| formula | symmetry | system | theory | result | experiment |
|---|---|---|---|---|---|
| cubic Fe4ZrSc | F-43m, No. 216 | - | r2SCAN | ρ 6.76 g/cm^3; decomposition energy ΔE_d (compound minus competing phases) -11 meV atom⁻¹; E_coh per atom 4.94 eV atom⁻¹; N(E_F) 0.34 per eV per atom | - |
| Ni4GeSi | Pmn21 | - | r2SCAN | ρ 8.35 g/cm^3; decomposition energy ΔE_d (compound minus competing phases) 18 meV atom⁻¹; E_coh per atom 4.91 eV atom⁻¹; N(E_F) 0.48 per eV per atom | - |
| triclinic Tc2Mg5N8 | P1, No. 1 | - | r2SCAN | ρ 3.50 g/cm^3; E_coh per atom 4.58 eV atom⁻¹ | - |
| tetragonal Ni7Ta3Te2 | P-4m2, No. 115 | - | r2SCAN | ρ 10.22 g/cm^3; decomposition energy ΔE_d (compound minus competing phases) 100 meV atom⁻¹; E_coh per atom 5.35 eV atom⁻¹; N(E_F) 0.33 per eV per atom | - |
| monoclinic Ag9Mg5 | Cm, No. 8 | no spin | r2SCAN | ρ 7.31 g/cm^3; E_coh per atom 2.60 eV atom⁻¹; N(E_F) 0.272 per eV per atom | - |
| monoclinic PbRb2S3 | C2/m, No. 12 | - | r2SCAN | ρ 3.80 g/cm^3; decomposition energy ΔE_d (compound minus competing phases) 62 meV atom⁻¹; E_coh per atom 3.09 eV atom⁻¹ | - |
| tetragonal VLi2NaO4 | I-42m, No. 121 | - | r2SCAN+U | ρ 2.80 g/cm^3; decomposition energy ΔE_d (compound minus competing phases) 12 meV atom⁻¹ | - |
| trigonal Ti6In2N7 | P-3m1, No. 164 | - | r2SCAN | ρ 5.93 g/cm^3; E_coh per atom 5.97 eV atom⁻¹; N(E_F) 0.32 per eV per atom | - |
| Pb2HfO6 | Pbcn | - | r2SCAN | ρ 9.63 g/cm^3; decomposition energy ΔE_d (compound minus competing phases) 17 meV atom⁻¹; E_coh per atom 5.12 eV atom⁻¹ | - |
| triclinic WF5 (tungsten(V) fluoride) | P-1, No. 2 | - | r2SCAN+rVV10 | ρ 5.84 g/cm^3; E_coh per atom 4.87 eV atom⁻¹ | - |
| V2O5 | Pnma | - | r2SCAN+D4 | ρ 3.44 g/cm^3; decomposition energy ΔE_d (compound minus competing phases) 28 meV atom⁻¹ | V2O5 (Pmmn): density 3.32 g/cm³ (293 K) |
| Ba2Sc2O5 | P4/mmm | - | r2SCAN | ρ 5.23 g/cm^3; decomposition energy ΔE_d (compound minus competing phases) 48 meV atom⁻¹; E_coh per atom 6.32 eV atom⁻¹ | - |
| monoclinic Y4As2S3 | P2/m, No. 10 | - | r2SCAN+D4 | ρ 4.40 g/cm^3; decomposition energy ΔE_d (compound minus competing phases) 81 meV atom⁻¹ | - |
| hexagonal Al3Pm | P63/mmc, No. 194 | - | r2SCAN | ρ 4.53 g/cm^3; decomposition energy ΔE_d (compound minus competing phases) -36 meV atom⁻¹; N(E_F) 0.31 per eV per atom | - |
| triclinic Ta2SiTe4 | P-1, No. 2 | - | r2SCAN+rVV10 | ρ 8.30 g/cm^3; decomposition energy ΔE_d (compound minus competing phases) -22 meV atom⁻¹; E_coh per atom 4.95 eV atom⁻¹ | - |
| monoclinic MoWO6 | P21, No. 4 | - | r2SCAN+U+rVV10 | ρ 6.13 g/cm^3; decomposition energy ΔE_d (compound minus competing phases) 1 meV atom⁻¹ | - |